DFT results

crystal; case; method; remark; result
Al on Zn's site with added H near the interface of amorphous HfO2 on amorphous InGaZn4O7; 2.3 Å into the amorphous InGaZn4O7 from interface 1; r²SCAN; "one site in one model; this method missed its lab check"; "O–H separation at charge state +2 0.978 Å; harmonic ν(O-H) at charge state +2 3472 cm⁻¹; O-H stretching-mode wavenumber including anharmonicity, charge state +2 3231 cm⁻¹; O-D stretch frequency in the harmonic approximation, charge state +2 2528 cm⁻¹; anharmonic O-D stretch wavenumber at charge state +2 2400 cm⁻¹"
Al_Ga + H near the interface of amorphous Al2O3 on amorphous InGaZnO4; 6.3 Å into the a-InGaZnO4 from interface 1; r²SCAN; "one site in one model; this method missed its lab check"; "O–H separation at charge state +1 0.988 Å; harmonic ν(O-H) at charge state +1 3279 cm⁻¹; O-H stretching-mode wavenumber including anharmonicity, charge state +1 2966 cm⁻¹; O-D stretch frequency in the harmonic approximation, charge state +1 2387 cm⁻¹; anharmonic O-D stretch wavenumber at charge state +1 2223 cm⁻¹"